Formula	Space group	Theory	E_form [eV atom⁻¹]
Mo2Tc2C3	P-6m2	r2SCAN	-0.1